DFT results

hydroxylated α-cristobalite SiO2(101) (single silanols, 4.9 OH/nm²), band of the symmetric C-H stretch of CH2 bonded to two C (one mode per cell) at the reacting site after the step Ru(chd)(CO)3 → Ru(chd)(CO)2* + CO (chd = 1,3-cyclohexadiene), slab model with a cell area of 1.6 nm² | rev-vdW-DF2 (remark: the product may have lower forms) | mean bond length ⟨r⟩ of the stretching bonds: 1.107 angstrom